At the PBEsol level, Hg2Cd3Se4Te in #44 ((100) biaxial strain, ε∥ = +2%, ε⊥ = 0) shows a strain energy of 7.307 meV/atom and an average of the two in-plane principal stresses (tension taken as positive) of 2.032 GPa.
At the r2SCAN level, Mg3SnSe2Te2 in #123 shows a formation enthalpy of -0.90 eV/atom.
According to PBEsol, SrPtSn in #198 has a formation enthalpy of -0.79 eV/atom.
According to PET-OMat-S (machine-learned potential), Ca4Ir2NiPtN4 in #69 has a volume per atom of 16.5 Å3/atom.